First-principles data

crystal, case, functional, remark, result
clean Cu(111) surface, "reaction Ru(tmm)(CO)3 → Ru(tmm)(CO)2* + CO* (Ru(tmm)(CO)3 = tricarbonyl(trimethylenemethane)ruthenium) at a full inhibitor layer of ethanol (bound by EtOH → C2H5O* + ½ H2; 4.7 per nm²), less one molecule per cell,, 1.48 nm² cell, gas at 10 Pa", transition-state theory on r2SCAN+rVV10, "not checked against measurements; from a constrained structure, not a true saddle; the inhibitors move aside, over an unknown barrier; the top may be a constrained point on the way into the layer; with estimated vibrations", "Arrhenius E_a of the reaction from the adsorbed state at 250 °C 0.90 eV; log₁₀ of the Arrhenius prefactor for the surface reaction starting from the adsorbed state, in s⁻¹, at 250 °C 13.6; log10 of the forward rate constant from the adsorbed state (s⁻¹) at 250 °C 4.9; log10 k_r (reverse reaction, k_r in s⁻¹) at 250 °C 3.5; log10(r_fwd / s⁻¹) per site at 250 °C, reverse reaction neglected -3.8"
TiN(100) (clean surface), "reaction [C6H13S]* + MoO2Cl2 → Cl* + [C6H13S]MoO2Cl at a full inhibitor layer of hexanethiol (bound by HexSH → C6H13S* + ½ H2; 5.6 per nm²), 1.78 nm² cell, gas at 10 Pa", transition-state theory on rev-vdW-DF2//r2SCAN+rVV10, "not checked against measurements; from a constrained structure, not a true saddle; its electronic state is in doubt; the top may be a constrained point on the way into the layer; with estimated vibrations", Arrhenius E_a of the reaction from the adsorbed state at 400 °C 2.08 eV; log10 of the forward rate constant from the adsorbed state (s⁻¹) at 400 °C -3.6
a-SiO2 (4.1 OH/nm²), "reaction O-H* + MoO2Cl2 → O-MoO2Cl* + HCl at a full inhibitor layer of methanesulfonic acid (bound by MeSO3H + OH* → CH3SO3* + H2O; 3.4 per nm²), less one molecule per cell,, 1.45 nm² cell, gas at 10 Pa", transition-state theory on HSE06-D3(BJ)//r2SCAN+rVV10, not checked against measurements; one patch of a glass that a learned potential made; the slab has a lower form; with estimated vibrations, "Arrhenius E_a of the reaction from the adsorbed state at 400 °C 0.97 eV; log10 of the forward rate constant from the adsorbed state (s⁻¹) at 400 °C 4.3; log10 k_r (reverse reaction, k_r in s⁻¹) at 400 °C 12.7; log10 of the reaction probability per surface collision at 400 °C -7.0"
a-Ta2O5 (4.7 OH/nm²), "reaction OH* + BuSH → SBu* + H2O (BuSH = butanethiol), 1.27 nm² cell, gas at 10 Pa", transition-state theory on optB88-vdW//r2SCAN+rVV10, r2SCAN+rVV10 missed its lab check on sticking probabilities; a lower path may exist; one patch of a glass that a learned potential made; the slab has a lower form, "Arrhenius E_a of the reaction from the adsorbed state at 250 °C 1.10 eV; log10 of the forward rate constant from the adsorbed state (s⁻¹) at 250 °C 1.7; log10 k_r (reverse reaction, k_r in s⁻¹) at 250 °C 6.9; log10 of the reaction probability per surface collision at 250 °C -4.1"
a-HfO2 (6.7 OH/nm²), "reaction O-H* + MoCl5 → O-MoCl4* + HCl at a full inhibitor layer of butylphosphonic acid (bound by BuPO3H2 + OH* → PC4H10O3* + H2O; 3.3 per nm²), less one molecule per cell,, 1.19 nm² cell, gas at 10 Pa", transition-state theory on optB88-vdW//r2SCAN+rVV10, "not checked against measurements; from a constrained structure, not a true saddle; one patch of a glass that a learned potential made; with estimated vibrations", Arrhenius E_a of the reaction from the adsorbed state at 400 °C 0.57 eV; log10 of the forward rate constant from the adsorbed state (s⁻¹) at 400 °C 8.9; log10 of the reaction probability per surface collision at 400 °C -0.1
a-Si3N4 with 4.3 NH2/nm² and 4.3 NH/nm², "reaction [C6H3N3]H* + RuO4 → [C6H3N3]ORuO2(OH)* at a full inhibitor layer of benzotriazole (bound by benzotriazole + NH2* → C6H4N3* + NH3; 3.4 per nm²), 1.16 nm² cell, gas at 10 Pa", transition-state theory on optB88-vdW//r2SCAN+rVV10, not checked against measurements; its edge-sharing tetrahedra may be unusually reactive; one patch of a glass that a learned potential made; the slab has a lower form; with estimated vibrations, "Arrhenius E_a of the reaction from the adsorbed state at 250 °C 0.91 eV; log10 of the forward rate constant from the adsorbed state (s⁻¹) at 250 °C 3.0; log10 k_r (reverse reaction, k_r in s⁻¹) at 250 °C -2.1; log10 of the reaction probability per surface collision at 250 °C -5.9"
clean Ru(0001) surface, "reaction Hf(NMe2)4 → C8H23HfN4* + H* (by C-H scission; Hf(NMe2)4 = tetrakis(dimethylamido)hafnium) at a full inhibitor layer of hexanethiol (bound by HexSH → C6H13S* + ½ H2; 5.7 per nm²), 1.57 nm² cell, gas at 10 Pa", transition-state theory on r2SCAN+rVV10, "not checked against measurements; from a constrained structure, not a true saddle; with estimated vibrations", "Arrhenius E_a of the reaction from the adsorbed state at 250 °C 6.73 eV; log₁₀ of the Arrhenius prefactor for the surface reaction starting from the adsorbed state, in s⁻¹, at 250 °C 8.6; log10 of the forward rate constant from the adsorbed state (s⁻¹) at 250 °C -56.2; log10 of the reaction probability per surface collision at 250 °C -71.7"
clean W(110) surface, "reaction Hf(NMe2)4 → C8H23HfN4* + H* (by C-H scission; Hf(NMe2)4 = tetrakis(dimethylamido)hafnium) at a full inhibitor layer of diethyl sulfide (bound by Et2S → C2H5S* + C2H5*; 2.7 per nm²), 1.48 nm² cell, gas at 10 Pa", transition-state theory on r2SCAN+rVV10, "not checked against measurements; the inhibitors move aside, over an unknown barrier; with estimated vibrations", "Arrhenius E_a of the reaction from the adsorbed state at 250 °C 1.25 eV; log₁₀ of the Arrhenius prefactor for the surface reaction starting from the adsorbed state, in s⁻¹, at 250 °C 8.5; log10 of the forward rate constant from the adsorbed state (s⁻¹) at 250 °C -3.5; log10 k_r (reverse reaction, k_r in s⁻¹) at 250 °C 4.7; log10 of the reaction probability per surface collision at 250 °C -16.3"
"amorphous Al2O3 with 7.2 OH per nm², carrying the product of O-H* + MoOCl4 → O-MoOCl3* + HCl", "reaction MoOCl3* + H2 → MoHOCl2* + HCl, 1.11 nm² cell, gas at 10 Pa", transition-state theory on HSE06-D3(BJ)//r2SCAN+rVV10, not checked against measurements; one patch of a glass that a learned potential made; the slab has a lower form, "Arrhenius E_a of the reaction from the adsorbed state at 250 °C 1.08 eV; log10 of the forward rate constant from the adsorbed state (s⁻¹) at 250 °C 0.7; log10 k_r (reverse reaction, k_r in s⁻¹) at 250 °C 8.2; activation energy from the local Arrhenius slope for gaseous product desorption at 250 °C 0.27 eV; common logarithm of k_des in s⁻¹ for the volatile product at 250 °C 12.8; log10 of the reaction probability per surface collision at 250 °C -12.5"
Si(100) (2×1) reconstructed surface with every dimer atom capped by one H, "reaction Si-H* + TiI4 → Si-I* + TiHI3, 1.18 nm² cell, gas at 10 Pa", transition-state theory on HSE06-D3(BJ)//r2SCAN+rVV10, r2SCAN+rVV10 missed its lab check on sticking probabilities, "Arrhenius E_a of the reaction from the adsorbed state at 250 °C 0.83 eV; log10 of the forward rate constant from the adsorbed state (s⁻¹) at 250 °C 4.2; log10 k_r (reverse reaction, k_r in s⁻¹) at 250 °C 7.8; log10 of the reaction probability per surface collision at 250 °C -6.5"
clean Mo(110) surface, "reaction Ta(NMe2)5 → TaC8H23N4* + C2H6N* + H* (in which further bonds part too; Ta(NMe2)5 = pentakis(dimethylamido)tantalum), 1.12 nm² cell, gas at 10 Pa", transition-state theory on r2SCAN+rVV10, this method missed its lab check on sticking probabilities; a lower path may exist; other bonds change too; the adsorbed molecule has a nearly broken bond, "Arrhenius E_a of the reaction from the adsorbed state at 250 °C 0.14 eV; log₁₀ of the Arrhenius prefactor for the surface reaction starting from the adsorbed state, in s⁻¹, at 250 °C 13.3; log10 of the forward rate constant from the adsorbed state (s⁻¹) at 250 °C 12.0"